Computed values

crystal  space group  system  functional  remark  net moment [μB/atom]  expt.
Tl2VCl5F  I4mm, No. 107  -  HSE  -  0.1  -
(100)-oriented Rb2MnHgCl6 surface  Fm-3m, No. 225  10.8 Å film  GGA-PBEsol  not the ground state  0.5  -
VSnS2Se2  P2/m, No. 10  2D sheet, 1 layer  PBEsol+SOC  -  0.2  -
(100)-oriented NpPd2Si2 surface  I4/mmm, No. 139  4.0 Å film  PBEsol+SOC  not the ground state  0.7  -
K2OsBr6  C2/m  (110) surface, 17.6 Å film  GGA-PBEsol  -  0.2  -
RuCo2Ni3Al6  Pmm2, No. 25  -  BLYP  -  0.1  -
(010)-oriented FeNi5 surface  Cmmm, No. 65  10.4 Å film  HSEsol  doubtful: the run may have ended in a false, metastable or unconverged electronic or spin state  1.1  -
WMoCr  -  (100) thin film, about 9 Å thick (on the ordered crystal's own axes), with Mn for the outermost Cr  r²SCAN  -  0.3  -
Ni3Fe5  Cmmm, No. 65  -  WC  -  1.8  Fe0.625Ni0.375 (alloy): saturation moment per atom 1.914 μB (2 K, mean moment, mainly fcc)
MnCo5Zn2  I4/mmm, No. 139  -  HSE  -  1.5  -
CrRh2  -  (010) film, about 14 Å thick ({10-10} on the underlying hexagonal axes), with Ni for the outermost Rh  BLYP  doubtful  0.2  -
(001)-oriented copper(II) tantalate surface  P-1, No. 2  5.9 Å film  r²SCAN  not the ground state  0.1  -
(110)-oriented Zr2FePd surface  P4/mmm, No. 123  4.5 Å film  r²SCAN  -  0.1  -
Ba3EuH4Cl4  I4mm  -  GGA-PBEsol  -  0.6  -
(001)-oriented protactinium tetrachloride surface  I4_1/amd, No. 141  11.2 Å film  TASK  -  0.2  -
Ca2RuRhO6  C2/m  (110) surface, 11.9 Å film  HSE  -  0.3  -